Calculated properties

| Formula | Symmetry | Case | Theory | Remark | Result |
|---|---|---|---|---|---|
| orthorhombic HgCd2F6 | Immm, orthorhombic | under biaxial strain of -1% in the (100) plane | DFT (LDA) | doubtful | orientationally averaged effective hole mass (harmonic average) 4.325 m_e |
| Zr3Si3N8 | C2 | - | DFT-r2SCAN | doubtful | orientationally averaged effective hole mass (harmonic average) 1.545 m_e |
| monoclinic Zn3Cd3MgO7 | Cm, monoclinic | -0.8% axial strain in the [001] direction | DFT-PBE | - | orientationally averaged effective hole mass (harmonic average) 0.273 m_e; strain energy per atom 0.391 meV/atom; stress along the uniaxial loading direction (positive for tension) -0.995 GPa |
| Sr3Zr2SnO9 | P4/mmm | - | DFT-r2SCAN | - | orientationally averaged effective hole mass (harmonic average) 1.355 m_e |
| tetragonal Cd2Rb2Cl3I3 | P-4m2, tetragonal | - | DFT-PBE | - | orientationally averaged effective hole mass (harmonic average) 0.631 m_e |
| monoclinic Ta2ZrMgO8 | Cm, monoclinic | under biaxial strain of +1% in the (001) plane | DFT-PBE | doubtful | orientationally averaged effective hole mass (harmonic average) 1.408 m_e |
| Sb2AsPO8 | - | sheet | DFT-r2SCAN | doubtful | orientationally averaged effective hole mass (harmonic average) 0.876 m_e |
| rhombohedral Ti2Si3C5 | R3m, rhombohedral | under biaxial strain of +3% in the (0001) plane | DFT (LDA) | - | orientationally averaged effective hole mass (harmonic average) 1.753 m_e |
| tetragonal Co2TiZrP2 | P-4m2, tetragonal | - | DFT-r2SCAN | - | orientationally averaged effective hole mass (harmonic average) 1.060 m_e |
| Mn2BiCl | P-6m2 | - | DFT-PBE | doubtful: the gap is so narrow that the bands may be inverted | orientationally averaged effective hole mass (harmonic average) 0.483 m_e |
| rhombohedral NbTaLi2O6 | R3, rhombohedral | - | DFT-PBE | - | orientationally averaged effective hole mass (harmonic average) 1.838 m_e |
| rhombohedral CeBaO2F2 | R3m, rhombohedral | under biaxial strain of -1% in the (10-10) plane | DFT-PBE | doubtful | orientationally averaged effective hole mass (harmonic average) 8.751 m_e |
| trigonal ordered AlSe0.75S0.25 | P3m1, trigonal | under biaxial strain of -1.5% in the (0001) plane | PBE+D3(BJ) | - | orientationally averaged effective hole mass (harmonic average) 0.474 m_e; strain energy per atom 4.187 meV/atom; half-trace of the in-plane stress tensor (compression negative) -1.885 GPa |
| matlockite-type SrFCl | P4/nmm, tetragonal | under biaxial strain of -2.4% in the (001) plane | DFT-PBEsol | doubtful | orientationally averaged effective hole mass (harmonic average) 1.402 m_e |
| trigonal Al2GaB3N6 | P3m1, trigonal | - | DFT-r2SCAN | - | orientationally averaged effective hole mass (harmonic average) 0.708 m_e |
| Sn3Zr2TiO9 | Amm2 | - | DFT-PBEsol | - | orientationally averaged effective hole mass (harmonic average) 0.514 m_e |
| monoclinic ordered Ga0.875Al0.125N | Cm, monoclinic | - | DFT (LDA) | - | orientationally averaged effective hole mass (harmonic average) 0.427 m_e |
| orthorhombic Al2InSc2N5 | Immm, orthorhombic | - | DFT-PBEsol | doubtful | orientationally averaged effective hole mass (harmonic average) 0.501 m_e |
| orthorhombic AlAgKF5 | Pmmm, orthorhombic | - | PBE+D3 | doubtful | orientationally averaged effective hole mass (harmonic average) 5.211 m_e |
| cubic LaAlO3 | Pm-3m | - | r2SCAN+D3(BJ) | doubtful | orientationally averaged effective hole mass (harmonic average) 0.908 m_e |
| ScAl3O6 | Cm | - | mBJ | - | orientationally averaged effective hole mass (harmonic average) 5.046 m_e |
| Sn5Ge3O8 | Cm | - | rVV10 | doubtful | orientationally averaged effective hole mass (harmonic average) 3.179 m_e |
| monoclinic W2InCuO8 | P2, monoclinic | -2% axial strain in the [001] direction | DFT-PBEsol | doubtful | orientationally averaged effective hole mass (harmonic average) 3.070 m_e; stress along the uniaxial loading direction (positive for tension) -3.577 GPa |
| monoclinic iron arsenic sulfide | P2_1/c, monoclinic | (100)-plane biaxial strain: -3%, cell clamped out of plane | optB88-vdW | doubtful | orientationally averaged effective hole mass (harmonic average) 1.267 m_e |
| rhombohedral SnBi2NiO6 | R3, rhombohedral | - | DFT-PBEsol | - | orientationally averaged effective hole mass (harmonic average) 4.221 m_e; largest atomic spin magnetic moment 1.568 Bohr magnetons |
| rhombohedral perovskite cesium germanium iodide | - | - | DFT (LDA) | - | orientationally averaged effective hole mass (harmonic average) 0.063 m_e |
| monoclinic ordered Sc0.625Al0.375N | P2/m, monoclinic | Pm configuration, 54% heteroatomic pairs | DFT-PBE | - | orientationally averaged effective hole mass (harmonic average) 0.310 m_e; relative energy taking the Pm atomic ordering with 33% unlike-species pairs as zero 53.11 meV/atom |
| Ga5BN6 | R3 | - | mBJ | - | orientationally averaged effective hole mass (harmonic average) 0.636 m_e |
| monoclinic Zn3HgS3Te | Cm, monoclinic | - | DFT-r2SCAN | doubtful | orientationally averaged effective hole mass (harmonic average) 0.447 m_e |
| cubic cesium iodide | Fm-3m, cubic | under biaxial strain of -3% in the (001) plane | PBE+D3(BJ)+SOC | - | orientationally averaged effective hole mass (harmonic average) 0.922 m_e; strain energy per atom 10.63 meV/atom; half-trace of the in-plane stress tensor (compression negative) -1.092 GPa |
| WMoS2Se2 | Pm | - | DFT-r2SCAN | - | orientationally averaged effective hole mass (harmonic average) 0.731 m_e |
| α-cesium tin bromide | - | - | PBE+D3(BJ) | - | orientationally averaged effective hole mass (harmonic average) 0.050 m_e |